Crystal & Space group & Case & Method & Remark & Energy of formation [eV per atom] & experiment \\
\hline
Ga3 Hf3 In2 & P$\bar{6}$m2 & - & PW91 & - & -0.20 & - \\
calcium carbide & P$\bar{1}$ & started as P-1 (form 1) & PET-OMat-S (machine-learned potential) & - & -0.08 & CaC2 (C11, I4/mmm): formation enthalpy -59.8 kJ/mol (298 K) \\
Co2 O1 S1 & P$\bar{4}$m2 & spins ferromagnetic & PBE+D2 & doubtful: it includes the strain energy of another functional's geometry & -0.45 & - \\
Ba2 O6 Sn1 Ti1 & P4mm & started as P4mm & r²SCAN & - & -2.98 & - \\
Cs2 O4 Si1 Sr1 & P$\bar{3}$m1 & - & GGA-PBEsol & - & -1.48 & - \\
In2AlSb3 & Imm2 & - & PET-OMat-S (machine-learned potential) & - & -0.12 & - \\
Cd3 O4 Zn1 & P$\bar{4}$3m & - & MACE-MPA-0 (machine-learned potential) & - & -1.23 & - \\
Ba3Sn2 & P43212 & - & LDA & - & -0.73 & - \\
B1 In1 N6 Sc4 & P3m1 & - & GGA-PBEsol & - & -1.10 & - \\
TiW3CN3 & P3m1 & - & PET-OMat-S (machine-learned potential) & - & -0.51 & - \\
Zr4Al2CN & P-3m1 & - & SCAN & doubtful: it includes the strain energy of another functional's geometry & -1.01 & - \\
Eu1 Pb1 Pd1 & Pnma & - & PBE+U & - & -0.60 & - \\
CuInO2 & P3m1 & - & GGA-PBE & - & -0.83 & - \\
V2Se8I & I422 & - & TPSS & doubtful: it includes the strain energy of another functional's geometry & -0.47 & - \\
GeSiO4 & P3 & P3 order with 50% unlike pairs & GGA-PBEsol & doubtful: it includes the strain energy of another functional's geometry & -2.23 & - \\
Ge1 O8 Si1 W2 & Cmm2 & - & LAK & doubtful: it includes the strain energy of another functional's geometry & -2.07 & - \\